orthorhombic La1 P4 Y3 [Cmmm]; r2SCAN+rVV10; magnetic moment: 0.00 Bohr magnetons per atom
Li2V5O12 [P1]; r2SCAN+U; crystal density: 2.91 g/cm³; energy relative to competing phases: 105 meV per atom
Ra4FeO5 [Cmcm]; r2SCAN+U; magnetic moment: 0.00 Bohr magnetons per atom
monoclinic P1 Ru1 Se1 [P2_1/c]; r²SCAN; −ΔE_rxn for O2 uptake: 4.95 eV per molecule; O2 mass uptake (step 1): 19.5 %
rhombohedral In1 Sn1 Te1 [R-3m]; r2SCAN+rVV10; crystal density: 5.62 g/cm³; energy relative to competing phases: 16 meV per atom; crystal binding energy relative to isolated atoms: 3.12 eV/atom; electronic DOS g(EF): 0.00 per eV per atom
Ac2NiMnO6 [R-3]; r²SCAN; mean atomic volume: 12.1 A^3/atom
tetragonal Br2 Cl2 Cs2 Sr1 [I4/mmm]; DD-r2SCANH with spin-orbit coupling; bandgap difference (lowest direct − fundamental, DD-r2SCANH): 0.00 eV
hexagonal Be13 Cu2 Sc3 [P6/mmm]; GGA-PBE; magnetic moment: 0.00 Bohr magnetons per atom